Computed values

1. diamond cubic silicon, Sb-Se pair (Sb_Si–Se_Si), charge 0, spin 1/2, about C3v symmetry, nucleus: Se with 3 Si at 2.42 Å, part of the defect, 2.42 Å from the atom with the most spin: HSE06 (remark: probably depends on the cell's size; the isotropic part lacks core polarization; in a test radical the isotropic part was over 25% off the all-electron value) isotropic part of the ⁷⁷Se hyperfine interaction 808 MHz, ⁷⁷Se anisotropic HFCC A_dip (A∥ = A_iso + 2A_dip) 19.0 MHz